DFT results

- Ti5Si4 (space group Pnma): r2SCAN density 4.30 g cm⁻³, energy above the lowest-energy combination of other phases -17 meV atom⁻¹, cohesion energy 5.49 eV/atom, density of states at the Fermi energy 0.52 per eV per atom; vs lab value: Ti5Si4 (tetragonal, P41212): density 4.25 g/cm³
- Sn2NbTe6 (space group P-1): r2SCAN+rVV10 density 6.53 g cm⁻³, energy above the lowest-energy combination of other phases 33 meV atom⁻¹, cohesion energy 3.50 eV/atom, density of states at the Fermi energy 0.08 per eV per atom